With GGA-PBE, we obtain for trigonal ScAlN₂ (space group P3m1) a crystal density of 3.304 g/cm^3, an average nearest-neighbour interatomic distance of 1.953 Å, an a of 3.341 Å, a length of lattice vector c of 5.198 Å and a ⟨d_NN⟩ (Sc site, 4-fold coordination) of 2.065 Å.
With PBE+D3(BJ), we obtain for TiMoS3Se (space group P3m1) a crystal density of 4.802 g/cm^3, an average nearest-neighbour interatomic distance of 2.428 Å, an a of 3.248 Å, a length of lattice vector c of 12.07 Å and a ⟨d_NN⟩ (Ti site, 6-fold coordination) of 2.463 Å.